DFT results

Calculations on FePt2Ni2 (R3m) with r2SCAN meta-GGA yield an atomic volume of 13.1 A^3/atom.
With r2SCAN meta-GGA, we obtain for gallium replacing silicon in Mg2SiTe4 (I-42m) (1/8 substitution) an a-axis lattice constant of 6.605 Å, a cell length c of 11.16 Å, an average distance from the dopant site to its 4 nearest neighbors of 2.615 Å and a ΔV/V (per-atom volumes) of 0.116 %.